Simulation summary

TiV7 (R-3m), neutral vacant vanadium site (Va_V) (next to 1 Ti and 13 V), 32 atoms/cell
functional: DFT (r2SCAN)
near-Fermi-level density of states (DOS, window half-width ≈ 0.4 eV): 1.458 states/eV per atom

Ta3VCr2Co2 (I4mm)
functional: HSEsol
near-Fermi-level density of states (DOS, window half-width ≈ 0.4 eV): 0.616 states/eV per atom

Ba2LaFeO6 (Fm-3m), neutral vacant oxygen site (Va_O), 30 atoms/cell
functional: DD-RSH-CAM
remark: not the ground state; doubtful
calculated largest spacing between adjacent energy levels near the Fermi level: 0.842 eV

Pt3Cu(11-20) slab (R-3m), film thickness 6.8 Å
functional: AM05
WF: 4.80 eV

HfTaC2(100) slab (P4/nmm), film thickness 6.4 Å
functional: DFT (LDA)
remark: doubtful: it includes the strain energy of another functional's geometry
specific surface energy: 3.99 J m⁻²

Cu2ZrS3(100) slab (C2/m), film thickness 9.1 Å
functional: HISS
calculated smallest direct gap: 2.413 eV

ZnCd5Se3Te3 (Pm)
functional: DFT-PBEsol
a-axis lattice constant: 7.614 Å
unit cell dimension b: 4.392 Å
length of lattice vector c: 10.79 Å
density: 5.738 g/cm³
mean nearest-neighbor separation: 2.645 Å
lattice angle β of the conventional cell: 90.10 °

LaAg2Sn2 (P4/nmm)
functional: PET-OMAD-S (machine-learned potential)
bulk modulus: 74 GPa

B3NPAs (Cm), (010) surface, 4.4 Å film
functional: r²SCAN+D4
EA: 5.09 eV

LaAuZn2Ge (I4mm), nickel substitutional on gold (Ni_Au), 1 out of 5
functional: DFT (r2SCAN)
a-axis lattice constant: 4.249 Å
length of lattice vector c: 10.98 Å
average bond length at the dopant site (5 nearest neighbors): 2.410 Å
ΔV_atom/V_atom: -1.685 %

Ba2IrPt3Ge4 (P-4m2), cesium substitutional on barium (Cs_Ba), 1 out of 8
functional: hybrid DFT (HSE06)
remark: doubtful: the cells may differ in a second way, such as a distortion that only some of them made, so their differences needn't come from the stated change
near-Fermi-level density of states (DOS, window half-width ≈ 0.4 eV): 0.415 states/eV per atom

MgPb4S2Se3(11-20) slab (R3m), film thickness 6.2 Å
functional: PET-OMat-S (machine-learned potential)
remark: doubtful: the cells may differ in a second way, such as a distortion that only some of them made, so their differences needn't come from the stated change
specific surface energy: 0.44 J m⁻²

Cd3Hg3SeTe5 (P3m1), neutral selenium interstitial (Se_i), 36 atoms/cell
functional: PBEsol0
calculated largest spacing between adjacent energy levels near the Fermi level: 1.511 eV
calculated E_LUMO − E_HOMO: 1.511 eV

TeAsCl (P3m1)
functional: rVV10
lowest optical phonon frequency at Γ (imaginary shown as negative): 96.17 1/cm

tetragonal iron disilicide, tantalum substitutional on iron (Ta_Fe), 1 out of 8
functional: DFT (r2SCAN)
substitution energy E_sub: 2.18 eV

NbCu2(11-20) slab (P6/mmm), film thickness 4.2 Å
functional: DFT (r2SCAN)
near-Fermi-level density of states (DOS, window half-width ≈ 0.2 eV): 1.147 states/eV per atom